{"formula": "BaSbAsO6", "sg": "P312", "case": "neutral As interstitial, 27-atom cell, from the pure elements", "xc": "HSE06", "remark": "doubtful: it includes the strain energy of another functional's geometry", "defect formation energy [eV]": 4.78}
{"formula": "orthorhombic MoTi", "sg": "Pmmn", "xc": "PBEsol", "N(E) within ~0.2 eV of EF [states/eV per atom]": 0.975}
{"formula": "monoclinic Al3Ga2BAs6", "sg": "Pm", "case": "point defect In(Ga) (site 2 of 2), 1/4 substitution", "xc": "PET-OMat-S (machine-learned potential)", "substitution energy E_sub [eV]": 0.47}
{"formula": "CoNi2Sn4", "sg": "C2/m", "xc": "r2SCAN+rVV10", "remark": "doubtful: it includes the strain energy of another functional's geometry", "formation energy [eV atom⁻¹]": -0.12}
{"formula": "tetragonal In2PdRh", "sg": "P4/mmm", "xc": "PBEsol", "N(E) within ~0.4 eV of EF [states/eV per atom]": 0.443}
{"formula": "Fe4AsPO11", "sg": "P1", "xc": "PBEsol", "remark": "not the ground state", "formation energy [eV atom⁻¹]": -1.42}
{"formula": "triclinic GaSn6Ge8C3", "sg": "P1", "case": "middle impurity pair", "xc": "PBEsol", "N(E) within ~0.4 eV of EF [states/eV per atom]": 0.121}
{"formula": "monoclinic ordered Na2AgI0.5Cl2.5", "sg": "C2/m", "xc": "PBEsol", "CBM effective mass [m₀]": 0.34}